* the gas-phase silylation AlCl3 + SiH4 → Al(SiH3)Cl2 + HCl: ωB97X-D3(BJ) internuclear separation of the reacting Al–Cl bond in the first reactant 2.07 Å, Mayer bond order in reactant 1 of the Al–Cl bond involved in the reaction 1.27, Hirshfeld charge q_Al in reactant 1 0.54 e, length of the reacting H–Si bond in the second reactant 1.48 Å, Mayer bond order (MBO) of the reactive H–Si bond in the second reactant 0.96
* intermediate in the gas-phase ligand-exchange reaction WOCl4 + AlH(CH3)2 → WH(O)Cl3 + Al(CH3)2Cl, singlet state, old and new bonds both present: ωB97X-V Al-Cl bond distance (bond that forms during the reaction) 2.25 Å, Mayer bond order for the aluminum–chlorine bond established in the course of the reaction 0.72
* transition state of the gas-phase ligand exchange SiCl4 + Al(N(CH3)2)3 → SiCl3N(CH3)2 + Al(N(CH3)2)2Cl, singlet-state reaction: ωB97X-D3(BJ) forming Al–Cl bond length 2.61 Å, Mayer bond order of the developing aluminum–chlorine bond 0.29
* gaseous AlCl3(AsH3)⁻, doublet, anion of: (arsine)trichloroaluminium: ωB97X-D3(BJ) distance between the central Al atom and a coordinating Cl atom 2.162 Å, internuclear separation R(Al–As) 2.549 Å, θ_min(As–Al–Cl) 106 degrees, max. bond angle As-Al-Cl 115 degrees, minimum Cl-Al-Cl angle 109 degrees, maximum Cl-Al-Cl angle 110 degrees
* gas-phase reaction between AlCl3 and CH3 yielding AlCl2 and CH3Cl by abstraction: ωB97X-D3(BJ) internuclear separation of the reacting Al–Cl bond in the first reactant 2.07 Å, Mayer bond order in reactant 1 of the Al–Cl bond involved in the reaction 1.27, Hirshfeld charge q_Al in reactant 1 0.54 e
* the transition state of the gas-phase ligand exchange GeCl4 + Al(N(CH3)2)3 → GeCl3N(CH3)2 + Al(N(CH3)2)2Cl, singlet path: ωB97X-D3(BJ) forming Al–Cl bond length 2.68 Å, Mayer bond order of the developing aluminum–chlorine bond 0.26
* gaseous AlCl2(NSi2H6), NSi2H6: disilylamido: PBE0-D3(BJ) Al-Cl bond length (central atom to ligand) 2.080 Å, Al-N bond length (central atom to ligand) 1.767 Å, IAO partial charge of the central Al atom 1.10 e, net atomic charge of the central aluminum atom by Bader partitioning 2.42 e
* product complex of the vapor-phase ligand redistribution HfCl4 + Al(CH3)3 → Hf(CH3)Cl3 + Al(CH3)2Cl, singlet state: ωB97X-D3(BJ) Al-Cl bond distance (bond that forms during the reaction) 2.29 Å, Mayer bond order for the aluminum–chlorine bond established in the course of the reaction 0.61
* reactant-complex minimum on the gas-phase potential energy surface for the silylation AlCl3 + Si2H6 → Al(SiH3)Cl2 + SiH3Cl, singlet state: ωB97X-D3(BJ) Al-Cl bond length (bond that breaks during the reaction) 2.09 Å, Al-Cl MBO (bond broken on reaction) 1.18, distance between the two Si atoms of the breaking bond 2.33 Å, breaking Si–Si bond order from Mayer analysis 0.92, Al-Si bond distance (bond that forms during the reaction) 3.02 Å, Mayer bond order for the aluminum–silicon bond established in the course of the reaction 0.17
* transition state of the gas-phase ligand metathesis of SiH2Cl2 with AlI3 yielding SiH2ClI and AlClI2, singlet-state reaction: ωB97X-D3(BJ) forming Al–Cl bond length 2.26 Å, Mayer bond order of the developing aluminum–chlorine bond 0.69
* intermediate in the gas-phase ligand-exchange reaction BCl3 + AlH(CH3)2 → BHCl2 + Al(CH3)2Cl, singlet state, old and new bonds both present: ωB97X-D3(BJ) Al-Cl bond distance (bond that forms during the reaction) 2.25 Å, Mayer bond order for the aluminum–chlorine bond established in the course of the reaction 0.68
* transition state of the gas-phase ligand metathesis of SiCl4 with AlH(CH3)2 yielding SiHCl3 and Al(CH3)2Cl, step 2 of 2 on the singlet surface: ωB97X-D3(BJ) Al-Cl bond distance (bond that forms during the reaction) 2.25 Å, Mayer bond order for the aluminum–chlorine bond established in the course of the reaction 0.68